1. ScTiFe2Re2 (Imm2): r2SCAN meta-GGA (remark: doubtful) mass per unit volume 10.44 g/cm3, average nearest-neighbour interatomic distance 2.641 Å, unit-cell parameter a 4.966 Å, b-axis lattice constant 5.042 Å, unit-cell parameter c 7.333 Å, average bond length from Fe to its 6 closest atoms 2.526 Å
2. Mo2RhAl (Pmmm): DFT (PBEsol) bulk modulus K 239 GPa
3. WNbS3Se (P3m1, #156): rVV10 lowest zone-centre optic mode frequency (negative when imaginary) 21.63 cm-1
4. Pd3Pt6ScY2 (C2/m, #12): r2SCAN meta-GGA lowest zone-centre optic mode frequency (negative when imaginary) 71.85 cm-1
5. In2BaCl2Br2 (C2/m): r²SCAN+rVV10 bulk modulus K 15 GPa
6. TaWSiC3 (P3m1): TM average volume per atom 12.3 Å^3/atom
7. Ti2Zr3VN6 (P-3m1, #164), at the lattice parameters of HfZr3Ti2N6: HSE06 hybrid DFT computed bandgap 0.00 eV
8. γ-MoC (P-6m2): PET-OMAD-S (machine-learned potential) lowest zone-centre optic mode frequency (negative when imaginary) 578.5 cm-1
9. In2SeBr6 (I4/m): DFT-LDA average electron effective mass 0.48 m0
10. Ni4PdLa (Cmmm, #65): DFT (PBEsol) magnetization M 0.18 μB/atom
11. Al4BAs3P2 (R3m, #160): DFT-LDA hole effective mass (harmonic mean over directions) 0.248 m0
12. Be2Ge2PBiAs2 (C2): r2SCAN meta-GGA average electron effective mass 0.36 m0